Q: What does DFT (r2SCAN) give for TaTiAl₂ in P4/mmm, #123 ((1,1) superlattice)?
A: The electrical resistivity at 300 K is 14 μΩ·cm.

Q: What does DFT-PBEsol give for CaSiO₃ in R-3c, #167 (at the lattice parameters of CaCO₃)?
A: The theoretical direct band gap is 4.084 eV.